formula; space group; case; functional; remark; heat of formation [eV per atom]; experiment
Si3 Ta2 Zr3; P6_3/mcm; -; DFT (PBE); -; -0.78; -
C3 Si3 Sn2 Ta2; R3m; -; TPSS; doubtful: it includes the strain energy of another functional's geometry; 0.32; -
Nb1 P1 Si1; P4/nmm; -; DFT (PBEsol); -; -0.78; -
ordered Sc0.5Al0.5N; P4/mmm; -; DFT (LDA); -; -1.79; -
Ca5Ni2Sb6; Pbam; -; DFT (PBE); -; -0.64; -
La2Co2AlAs; P4mm; -; DFT (PBE); -; -0.60; -
6H-SiC; -; initially P63mc; DFT (r2SCAN); doubtful: it includes the strain energy of another functional's geometry; -0.36; formation enthalpy = -0.338 eV/atom (6H, 298 K)
Hf1 O4 Ta1; I4_1/a; -; revPBE; doubtful: it includes the strain energy of another functional's geometry; -2.64; -